First-principles data

Sb/Hf(0001) (single adatom, B step, triangular microfacet) was studied in r²SCAN+rVV10 (remark: this method missed its lab check on barriers; the program warned about an electronic state; the slab's magnetism may be an artefact), where its energy barrier for an adatom at the upper step edge to hop down to the lower terrace equals 0.666 eV and its E_a for step descent by exchange (initial state at the upper step edge) equals 0.112 eV.